{"compound": "NiAs-type PtSn", "space_group": "P63/mmc", "system": "+1.2% shear strain between [11-20] and [1-100]", "method": "HSE06", "average DOS within approximately ±0.2 eV of the Fermi level [states/eV per atom]": 0.294, "average v_F [10⁵ m/s]": 12.40}
{"compound": "CuRhLa₂Ge₄", "space_group": "No. 38", "method": "vdW-DF2", "average DOS within approximately ±0.2 eV of the Fermi level [states/eV per atom]": 0.406}
{"compound": "Al4N2AsSb", "space_group": "P3m1", "system": "at 15 GPa", "method": "PBEsol", "average DOS within approximately ±0.2 eV of the Fermi level [states/eV per atom]": 0.245}
{"compound": "Ga₄NiCo₂Y", "space_group": "No. 166", "system": "-1.5% uniaxial strain along [0001], other dimensions held", "method": "PBEsol", "average DOS within approximately ±0.2 eV of the Fermi level [states/eV per atom]": 0.576, "ΔE vs. the undeformed cell [meV/atom]": 1.769, "uniaxial stress (tension positive) [GPa]": -2.640}